Calculations on the reaction Rh(EtCp)(chd)* → Rh(EtCp)* + chd* on Rh(211) precovered with 1.1 (EtCp) per nm² (1.78 nm² cell, chd: 1,3-cyclohexadiene) with harmonic transition-state theory on RPBE//rev-vdW-DF2 (remark: an adsorbate's ring lies on the surface, and has nearly left its metal; DFT didn't follow the whole path; may be too fast, as any rise to the separated fragments isn't counted; the reactant is unbound in this method, so this means little) yield a log₁₀ of the forward rate constant kf (s⁻¹) at 200 °C of 13.0, a log₁₀ of the forward rate constant kf (s⁻¹) at 300 °C of 13.1 and a log₁₀ of the forward rate constant kf (s⁻¹) at 400 °C of 13.1.

Calculations on CH3CH(CH3)OH* → CH3CH(CH3)O* + H* on Mo(110) already carrying 10.7 × 10¹⁴ O adatoms/cm² (slab area 1.12 × 10⁻¹⁴ cm² per cell) with harmonic transition-state theory on rev-vdW-DF2 (remark: this method missed its lab check on clean surfaces' barriers; the layer has a lower arrangement that the search missed; may be too fast, as any rise to the separated fragments isn't counted) yield a log₁₀ of the forward rate constant kf (s⁻¹) at 200 °C of 7.4, a log₁₀ of the forward rate constant kf (s⁻¹) at 300 °C of 8.4 and a log₁₀ of the forward rate constant kf (s⁻¹) at 400 °C of 9.1.

Calculations on the reaction Hhfac* → hfac* + H* on Al/Cu-terminated θ-CuAl2(101) (Hhfac: hexafluoroacetylacetone (enol), hfac: hexafluoroacetylacetonate) with harmonic transition-state theory on RPBE//rev-vdW-DF2 (remark: the surface itself rearranges) yield a log₁₀ of the forward rate constant kf (s⁻¹) at 200 °C of 4.1, a log₁₀ of the forward rate constant kf (s⁻¹) at 300 °C of 5.6, a log₁₀ of the forward rate constant kf (s⁻¹) at 400 °C of 6.7, a common logarithm of the rate constant of the back reaction in s⁻¹ per site, at 300 °C and unit coverages of 4.6 and a log10 of the reaction probability per incident gas molecule at 300 °C of -9.3.

Calculations on the reaction Mo(CH3NCH2)(N(CH3)2)3* → Mo(N(CH3)2)3* + CH3NCH2* on Mo/Si-terminated tetragonal MoSi2(110) with harmonic transition-state theory on optB88-vdW//rev-vdW-DF2 (remark: the same calculation in rev-vdW-DF2 missed its lab check on barriers) yield a log₁₀ of the forward rate constant kf (s⁻¹) at 200 °C of 3.9, a log₁₀ of the forward rate constant kf (s⁻¹) at 300 °C of 5.6, a log₁₀ of the forward rate constant kf (s⁻¹) at 400 °C of 6.8 and a common logarithm of the rate constant of the back reaction in s⁻¹ per site, at 300 °C and unit coverages of -3.5.

Calculations on the reaction Ir(MeCp)(chd)* → Ir(chd)* + (MeCp)* on Ir(111) precovered with 5.6 CO per nm² (1.61 nm² cell, chd: 1,3-cyclohexadiene) with harmonic transition-state theory on rev-vdW-DF2 (remark: this method missed its lab check on clean surfaces' barriers; includes a transfer of charge that depends on the cell, and is probably overstated; DFT didn't follow the whole path) yield a log₁₀ of the forward rate constant kf (s⁻¹) at 200 °C of 3.9, a log₁₀ of the forward rate constant kf (s⁻¹) at 300 °C of 5.4 and a log₁₀ of the forward rate constant kf (s⁻¹) at 400 °C of 6.4.

With harmonic transition-state theory on r²SCAN+rVV10//rev-vdW-DF2, we obtain for CCC* dissociation into C2* and C* on the Al/Ru-terminated RuAl(110) surface (remark: the same calculation in rev-vdW-DF2 missed its lab check on barriers; the slab's lower magnetic state isn't used) a log₁₀ of the forward rate constant kf (s⁻¹) at 200 °C of 2.6, a log₁₀ of the forward rate constant kf (s⁻¹) at 300 °C of 4.4, a log₁₀ of the forward rate constant kf (s⁻¹) at 400 °C of 5.7 and a common logarithm of the rate constant of the back reaction in s⁻¹ per site, at 300 °C and unit coverages of 0.7.

With harmonic transition-state theory on rev-vdW-DF2, we obtain for chd* → cyclo[CH2CHCHCHCHCH]* + H* on the (0001) facet of Ru precovered with 2.9 PF3 per square nanometre (1.02 nm² cell, chd: 1,3-cyclohexadiene) (remark: this method missed its lab check on clean surfaces' barriers; may be too fast, as any rise to the separated fragments isn't counted) a log₁₀ of the forward rate constant kf (s⁻¹) at 200 °C of 13.0, a log₁₀ of the forward rate constant kf (s⁻¹) at 300 °C of 13.1 and a log₁₀ of the forward rate constant kf (s⁻¹) at 400 °C of 13.1.

Calculations on Ni(CH2CHCH2)2* → Ni(CH2CHCH2)* + CH2CHCH2* on the (110) face of NiAl, Al/Ni-terminated, with 5.3 C2H5 nm⁻² preadsorbed (slab area 0.94 × 10⁻¹⁴ cm² per cell) with harmonic transition-state theory on RPBE//rev-vdW-DF2 (remark: the layer has a lower arrangement that the search missed; the layer rearranges into a higher form than its reference, and a lower one may exist; may be too fast, as any rise to the separated fragments isn't counted; the reactant is unbound in this method, so this means little) yield a log₁₀ of the forward rate constant kf (s⁻¹) at 200 °C of -22.8, a log₁₀ of the forward rate constant kf (s⁻¹) at 300 °C of -16.7 and a log₁₀ of the forward rate constant kf (s⁻¹) at 400 °C of -12.5.

With harmonic transition-state theory on r²SCAN+rVV10//rev-vdW-DF2, we obtain for C2H5* dissociation to CH3CH* + H* on the HfN(100) surface exposing both Hf and N (remark: the same calculation in rev-vdW-DF2 missed its lab check on barriers) a log₁₀ of the forward rate constant kf (s⁻¹) at 200 °C of -1.5, a log₁₀ of the forward rate constant kf (s⁻¹) at 300 °C of 1.0, a log₁₀ of the forward rate constant kf (s⁻¹) at 400 °C of 2.8 and a common logarithm of the rate constant of the back reaction in s⁻¹ per site, at 300 °C and unit coverages of 5.6.

Calculations on decomposition of Si3H8* to SiH3SiHSiH3* + H* on Co/Si-terminated CoSi(100) preloaded with 1.9 (Cp)/nm² (slab area 1.56 × 10⁻¹⁴ cm² per cell) with harmonic transition-state theory on RPBE//rev-vdW-DF2 (remark: an adsorbate has partly split; an adsorbed state may be short-lived; it may split as it lands) yield a log₁₀ of the forward rate constant kf (s⁻¹) at 200 °C of 11.5, a log₁₀ of the forward rate constant kf (s⁻¹) at 300 °C of 11.8 and a log₁₀ of the forward rate constant kf (s⁻¹) at 400 °C of 12.1.

With harmonic transition-state theory on RPBE//rev-vdW-DF2, we obtain for the reaction Co(iPr-dad)2* → Co(CH3CH(CH3)NCHCNCH(CH3)CH3)(iPr-dad)* + H* on Si-terminated CoSi2(111) precovered with 5.4 Cl per nm² (1.49 nm² cell, iPr-dad: 1,4-diisopropyl-1,4-diazabutadiene) (remark: the barrier may be too high, as the path starts above the reactants' lowest state; may be too fast, as any rise to the separated fragments isn't counted; the reactant is unbound in this method, so this means little) a log₁₀ of the forward rate constant kf (s⁻¹) at 200 °C of 3.8, a log₁₀ of the forward rate constant kf (s⁻¹) at 300 °C of 5.5 and a log₁₀ of the forward rate constant kf (s⁻¹) at 400 °C of 6.7.